formula, symmetry, case, functional, calculated maximum gap around the Fermi energy [eV], calculated E_LUMO − E_HOMO [eV]
MgHg2Zn3Te6, P3m1, "neutral Te vacancy (site 5 of 6), 48-atom cell", DD-r²SCANH, 0.623, 0.623